Calculated properties

[PBE] CdMg4O5 (space group R-3m), neutral F in an interstitial position, simulation box of 40 atoms: theoretical widest gap near the Fermi level = 0.827 eV, theoretical gap between filled and empty levels = 0.000 eV
[Stillinger-Weber (force field)] ZnHg2Te2S (space group Cm): volume = 28.7 Å³/atom